Computed values

compound	method	step attachment energy at the ascending step edge, relative to the terrace (negative if bound to the step) [eV]
a single Zr adatom at an A step (with a square microfacet) of Ru(0001)	RPBE	-1.017